Computed values

Q: What does HSE06 ΔSCF on r²SCAN geometries give for an O atom (neighbours Ga at 1.94 Å (which has 5 O), In at 2.05 Å (6 O), In at 2.09 Å (6 O)) in amorphous InGaO_x (In/Ga = 3/1) (no defects, quench #7) (remark: not checked against measurements; a learned potential made the glass)?
A: The O 1s BE shift vs. mean O BE of the defect-free film is -0.31 eV.

Q: What does TASK give for V_O near the GeO2/Ge(001) interface (4.8 Å deep in the a-GeO2 layer measured from interface 1, bonded to 2 Ge) (remark: one site in one model; shallow levels aren't counted)?
A: The stable charge state throughout the Ge band gap is 0.00 e.